First-principles data

According to r2SCAN, a neutral La monovacancy in NaLa2Pt3As3 in No. 167 (La-rich growth conditions) has an energy of formation of 5.76 eV.